First-principles data

[r2SCAN] ZrNi₂Al₅ (I4/mmm): density = 4.93 g/cm³, energy above competing phases = 3 meV/atom, cohesive energy = 4.74 eV/atom, states at Fermi level = 0.29 per eV per atom
[r2SCAN] La₅Sn₂O₁₂ (C2/m): density = 6.19 g/cm³, energy above competing phases = 63 meV/atom, cohesive energy = 6.19 eV/atom, states at Fermi level = 0.51 per eV per atom
[r2SCAN] CaRhGa₆ (P4/mmm): density = 6.30 g/cm³, energy above competing phases = 12 meV/atom, cohesive energy = 3.54 eV/atom, states at Fermi level = 0.29 per eV per atom
[r2SCAN] Pt₂CuAl (P4/mmm): density = 14.51 g/cm³, energy above competing phases = 12 meV/atom, cohesive energy = 5.46 eV/atom, states at Fermi level = 0.18 per eV per atom
[PBEsol] Sm3Co2Ge3 (Cmcm): density = 8.46 g/cm³, energy above competing phases = 32 meV/atom, states at Fermi level = 0.73 per eV per atom
[r2SCAN] CeYRh4 (F-43m): density = 10.03 g/cm³, energy above competing phases = 37 meV/atom, cohesive energy = 5.71 eV/atom, states at Fermi level = 1.04 per eV per atom
[r²SCAN+rVV10] Rh4Zn3As (P4/mmm): density = 10.68 g/cm³, energy above competing phases = 29 meV/atom, cohesive energy = 4.41 eV/atom, states at Fermi level = 0.25 per eV per atom
[r2SCAN] Fe3C (P6322): density = 7.33 g/cm³, energy above competing phases = 149 meV/atom, cohesive energy = 5.25 eV/atom, states at Fermi level = 0.57 per eV per atom [measured: Fe3C (Pnma): density = 7694 kg/m³ (298 K)]
[r2SCAN] Li₃TmNi₈ (R3m): density = 7.26 g/cm³, energy above competing phases = 18 meV/atom, states at Fermi level = 0.60 per eV per atom
[r2SCAN] Fe₅Co₆Ge (Immm): density = 8.46 g/cm³, energy above competing phases = 5 meV/atom, cohesive energy = 4.84 eV/atom, states at Fermi level = 0.26 per eV per atom
[rev-vdW-DF2] Bi₃InS₆ (P2₁/m): density = 6.32 g/cm³, energy above competing phases = 38 meV/atom
[r2SCAN] Ti₃TlC₂ (P6₃/mmc): density = 7.61 g/cm³, energy above competing phases = -12 meV/atom, cohesive energy = 6.03 eV/atom, states at Fermi level = 0.30 per eV per atom
[r2SCAN] CeCrN₂ (Pnma): density = 7.50 g/cm³, energy above competing phases = 41 meV/atom, cohesive energy = 5.54 eV/atom
[r²SCAN+rVV10] Co₃PdTe₈ (P2/m): density = 7.83 g/cm³, energy above competing phases = 35 meV/atom, cohesive energy = 3.45 eV/atom, states at Fermi level = 0.54 per eV per atom
[r2SCAN] Dy₃Ni₂Ge₃ (Cmcm): density = 9.09 g/cm³, energy above competing phases = -6 meV/atom, states at Fermi level = 0.30 per eV per atom
[r2SCAN] ordered MnSb₀.₇₅As₀.₂₅ (P6̄m2): density = 6.63 g/cm³, energy above competing phases = 29 meV/atom, cohesive energy = 3.19 eV/atom, states at Fermi level = 0.42 per eV per atom
[r2SCAN] Ir₄Si₅ (P2₁/m): density = 11.58 g/cm³, energy above competing phases = -4 meV/atom, cohesive energy = 6.48 eV/atom, states at Fermi level = 0.14 per eV per atom
[r2SCAN] ordered ZnSe₀.₇₅S₀.₂₅ (I4̄2m): density = 5.03 g/cm³, energy above competing phases = 5 meV/atom, cohesive energy = 2.93 eV/atom
[r2SCAN] rutile titanium dioxide (P4₂/mnm): density = 4.25 g/cm³, cohesive energy = 6.76 eV/atom [measured: density = 4260 kg/m³, or 4.26 g/cm³ (rutile, 298 K), cohesive energy = 6.63 eV per atom (rutile)]
[r2SCAN] Heusler Co2TiAl (Fm-3m): density = 6.49 g/cm³, energy above competing phases = -81 meV/atom, cohesive energy = 5.04 eV/atom, states at Fermi level = 0.25 per eV per atom
[r2SCAN] SiO₂ (silica) (C2/m): density = 1.68 g/cm³, energy above competing phases = 20 meV/atom, cohesive energy = 6.45 eV/atom [measured: SiO2 (phase not stated): cohesive energy = 433 kcal/mol; SiO2 (α tridymite, C2/c): density = 2270 kg/m³, or 2.27 g/cm³]
[r²SCAN+rVV10] La₂NiGa (P2₁/m): density = 6.86 g/cm³, energy above competing phases = 19 meV/atom, cohesive energy = 4.57 eV/atom, states at Fermi level = 0.82 per eV per atom
[r²SCAN+rVV10] BaCu₃S₃ (Pnma): density = 5.13 g/cm³, energy above competing phases = 52 meV/atom, cohesive energy = 4.27 eV/atom, states at Fermi level = 0.51 per eV per atom
[r²SCAN+U] MnO₂ (manganese dioxide) (I4/m): density = 4.27 g/cm³, energy above competing phases = 8 meV/atom [measured: density = 4.21 g/cm³ (α)]